- BaTiO3 in P21/m: GGA-PBEsol shear modulus (Hill average) 28.41 GPa, Young's modulus (Hill average) 74.35 GPa, Poisson's ratio (Hill average) 0.308, longitudinal speed of sound in a polycrystal 4.809 km/s, transverse speed of sound in a polycrystal 2.531 km/s; vs experimental value: BaTiO3 (P4mm): Young's modulus 105 GPa (poled ceramic), Poisson's ratio 0.3 (ceramic, poled, 5.55 g/cm3), longitudinal speed of sound 5.47 km/s (thickness mode of piezoelectric plate), transverse speed of sound 3160 m/s (298 K, poled ceramic, constant D (piezoelectrically stiffened)); BaTiO3 (tetragonal, P4mm): shear modulus 67 GPa (polycrystal, 293 K)
- ZnLaAg2 in R-3m, no. 166, lattice parameters set to MgLaAg2 values: SCAN+rVV10 density of states within about 0.2 eV of the Fermi level 0.717 states/eV per atom, mean Fermi velocity 5.140 10⁵ m/s